First-principles data

formula  space group  case  functional  remark  result
ZrTiSe4  P2/m  -  vdW-DF  -  N(E) within ~0.4 eV of E_F 0.256 states/eV per atom
CaFe2SiP  I4mm  V_Si[0] center, relative to the pure elements, supercell of 25 atoms  r²SCAN+rVV10  doubtful: the cells may be in different spin or electronic states, so their differences needn't come from the stated change  formation energy 1.6 eV
LaFI2  P63/mmc  -  BLYP+D3(BJ)  -  theoretical direct gap E_g,dir 2.464 eV
Ga4Se3S  C2/m  neutral Se-on-Ga antisite (site 4 of 4), 32-atom cell  rVV10  -  theoretical largest gap near E_F 0.362 eV; theoretical HOMO-LUMO gap 0.122 eV
KLaSSe  R3m  (11-20) slab, film 8.6 angstroms in thickness  r²SCAN+SOC  -  electron affinity (EA) 1.9 eV
Ba2SrAu3O6  C2/m  -  r²SCAN  -  mean Ba–neighbor distance (6 nearest neighbors) 2.669 Å; mean Sr–neighbor distance (6 nearest neighbors) 2.518 Å
Ru2Ir3Co2  C2/m  (001) slab, film 15.6 angstroms in thickness  HSE  -  magnetic moment per atom 0.8 μB per atom
Zr2CuAu3  P4mm  -  GGA-PBEsol  -  N(E) within ~0.4 eV of E_F 0.513 states/eV per atom
K2Li2RhO4  C2/m  -  GGA-PBEsol  doubtful: the k-points may have missed a band edge, or a crossing of bands  theoretical HOMO-LUMO gap 0.032 eV
TaW3S3Se5  Cm  Ta_W[0] center (next to 1 S and 5 Se), 24 atoms per supercell  r²SCAN+rVV10  -  average outward relaxation of the first-neighbor shell around the defect 0.025 Å; maximum displacement of a host atom from its unrelaxed position 0.042 Å
SrMg2PtSi  I4mm  -  PET-OMat-S (machine-learned potential)  -  enthalpy of formation -0.6 eV/atom
Ti5RhPd4  P4/mmm  (101) slab, film 8.4 angstroms in thickness  r²SCAN  -  average nearest-neighbor distance ⟨d_NN⟩ 2.591 Å; slab thickness between the outermost nuclei 8.556 Å; minimum distance between any two atoms 2.457 Å